Simulation summary

- TaBe12 [I4/mmm], crystal structure from r2SCAN: LAK a-axis ρ₀λ figure of merit in the constant-mean-free-path approximation 20.0 ×10⁻¹⁶ Ω m², c-axis ρ₀λ figure of merit in the constant-mean-free-path approximation 10.8 ×10⁻¹⁶ Ω m², resistivity scaling figure of merit ρλ (constant-λ approximation, from orientation-averaged σ) 15.6 ×10⁻¹⁶ Ω m²
- T2-Mo5SiB2, crystal structure from r2SCAN: r2SCAN + spin-orbit coupling a-axis ρ₀λ figure of merit in the constant-mean-free-path approximation 11.6 ×10⁻¹⁶ Ω m², c-axis ρ₀λ figure of merit in the constant-mean-free-path approximation 8.88 ×10⁻¹⁶ Ω m², resistivity scaling figure of merit ρλ (constant-λ approximation, from orientation-averaged σ) 10.5 ×10⁻¹⁶ Ω m²
- orthorhombic ScRuSi: RPBE (remark: not checked against measurements) a-axis ρ₀λ figure of merit in the constant-mean-free-path approximation 24.1 ×10⁻¹⁶ Ω m², ρ₀λ product along b (constant mean free path approximation) 9.71 ×10⁻¹⁶ Ω m², c-axis ρ₀λ figure of merit in the constant-mean-free-path approximation 13.6 ×10⁻¹⁶ Ω m², directionally averaged resistivity–mean free path product, constant-λ approximation 13.8 ×10⁻¹⁶ Ω m²
- NiAs-type IrSn [P63/mmc], crystal structure from r2SCAN: r2SCAN + spin-orbit coupling a-axis ρ₀λ figure of merit in the constant-mean-free-path approximation 10.0 ×10⁻¹⁶ Ω m², c-axis ρ₀λ figure of merit in the constant-mean-free-path approximation 15.6 ×10⁻¹⁶ Ω m², resistivity scaling figure of merit ρλ (constant-λ approximation, from orientation-averaged σ) 11.4 ×10⁻¹⁶ Ω m²